Computed values

PBE0-D3(BJ)//ωB97X-D3(BJ) predicts that gaseous WCl5(NiPr2) (name: pentachloro(diisopropylamido)tungsten) (remark: not checked against measurements; the ion is at best metastable) has an adiabatic ionization energy of 8.36 eV.

HSE06 on r²SCAN geometries predicts that an O atom (bonded to 2 In and 2 Zn at 1.95 to 2.35 Å) in amorphous In-Zn oxide (In:Zn = 1:1) (defect-free, quenched sample 6) (remark: such values missed their lab check; a learned potential made the glass) has a quadrupole coupling C_Q of ¹⁷O of -1.71 MHz.